Computed values

Li4TaV2Mo5N12 (space group P321) / DFT (PBEsol) / largest atomic moment: 0.54 μB / magnetisation: 0.06 T / size of the spin polarisation at Fermi level: 94 % / lead of parallel spins over the best other order: 13 meV per magnetic atom